First-principles data

* SrCaGa3Al (P3m1, no. 156): r2SCAN meta-GGA bulk modulus 46 GPa
* Cs2NaMoF6 (Fm-3m): r²SCAN+U, fully quasi-harmonic mean linear thermal expansion at 300 K in the full quasi-harmonic approximation by r2SCAN+U 35.3 10⁻⁶/K
* Rb3La2Ta3O12 (R3m, no. 160): r2SCAN meta-GGA density 7.02 g/cm³, cohesive energy 6.45 eV/atom
* Rb2Ge2O3 (R-3m, no. 166): derived from G₀W₀@HSE06 widening of HSE06's gap by G0W0 1.13 eV
* V5C3H2 (R-3m, no. 166): r2SCAN meta-GGA bulk modulus 250 GPa
* CuNb2CS2 (P3m1, no. 156): r2SCAN meta-GGA volume 15 Å³ per atom
* BaHgSn (P6_3/mmc, no. 194): HSE06 hybrid DFT calculated band gap 0.0 eV
* NbB3 (P6/mmm, no. 191): r2SCAN meta-GGA magnetic moment 0.0 μB per atom